First-principles data

Task: estimate the HSE result for interstitial O next to interstitial O in HfO2 in Pca21 (charge -1, spin 1/2, about C1 symmetry, nucleus: Hf with 9 O at 2.03 to 2.85 Å, 2.08 Å from the atom with the most spin) (remark: this charge is never the stable one; the electron may be partly the host's own; the isotropic part lacks core polarization).
Answer: ¹⁷⁷Hf HFC principal value Aii (lowest in magnitude) -23.7 MHz, hafnium-177 hyperfine interaction tensor eigenvalue with the middle absolute value -26.0 MHz and largest-magnitude principal value of the ¹⁷⁷Hf hyperfine tensor -26.7 MHz